DFT results

According to r2SCAN+U, a disordered solid solution of (V0.25Cr0.75)2O3 in R-3c, No. 167 has an enthalpy of formation of -2.40 eV per atom. According to DFT-HSE06, the (1 2 0) surface plane of ZnAlON in Pca21, No. 29 (terminated by ZnAlON over ZnAlON, from the bulk band edges) has an EA of 3.03 eV. According to r2SCAN+U, the (1 0 0) surface plane of A-site-ordered perovskite YCu3Fe4O12 (terminated by a half layer of Fe over 2 O) has a sphere-integrated magnetic moment of the topmost iron atoms of 3.65 μ_B. At the r2SCAN with HSE06 band edges level, a N-on-O substitution in AgBiCr2O8 in I-4, No. 82 (site 8g at 0.13 0.74 0.83) (remark: By its imaginary polar vibration the perfect crystal would distort at 0 K, and these numbers are for the undistorted form) shows a ZPL position for electron capture by a center of charge 0 of 1.55 eV, a lattice relaxation energy for electron capture by the 0 charge state of 0.56 eV, an avg. phonon energy (e⁻ capture at q = 0) of 60 meV, a Huang–Rhys factor (lower bound) for electron capture in the 0 charge state of 9.4, a configuration-coordinate crossing-point barrier for electron capture by the 0 charge state of 0.44 eV and an emission peak energy for radiative electron capture in charge state 0 of 0.99 eV. At the DFT-HSE06 level, the (010) surface of CrSiF6 in P-1 (ending in F over 2 F, from the bulk band edges) shows an EA of 3.14 eV. At the RPA+ on r2SCAN's orbitals level, vacancy-mediated Sc diffusion on the Zr sublattice in monoclinic ZrO2 (net charge -5) (remark: The guest and the vacancy have formal charges of one sign, so they may repel, and be kept together only by the definition; this method missed its lab check) shows a migration energy along the [0 0 1] direction of 2.44 eV. At the r2SCAN+rVV10 with HSE06 band edges level, Sn on Bi's site in Ca5Bi3F in I4/mcm (site 4a at 0 0 0.25) shows a trap level Et − Ev (1-/0) of 0.01 eV and a trap depth Ec − Et (1-/0) of 0.42 eV. According to DFT-HSE06, Li on Al's site next to Ti on Al's site in wurtzite AlN in P63mc has a trap level Et − Ev (0/1+) of 0.61 eV, a trap depth Ec − Et (0/1+) of 4.99 eV, a trap level Et − Ev (1-/0) of 1.33 eV, a trap depth Ec − Et (1-/0) of 4.27 eV, a trap level Et − Ev (2-/1-) of 4.58 eV and a trap depth Ec − Et (2-/1-) of 1.02 eV. According to DFT-HSE06, the (0001) surface plane of BaMg2Sb2 in P-3m1, No. 164 (terminated by a half layer of Ba over Sb, from the bulk band edges) (remark: The ionisation energy lies outside the usual range, so it may be wrong) has an E_vac − E_VBM of 1.79 eV. According to DFT-HSE06, a F-on-O substitution next to a F-on-O substitution in argutite (GeO2) has a M_tot (q = +2) of 0 μ_B. At the DFT-r2SCAN level, the (0 0 1) surface plane of MoSi2-type FeAl2 (terminated by Al over Fe) shows a work function Φ of 3.32 eV. At the DFT-r2SCAN level, the (1 1 0) surface plane of Ag2Ga2Se3S in C2, No. 5 (terminated by Ag over Se, from the bulk band edges) shows an E_vac − E_VBM of 5.51 eV.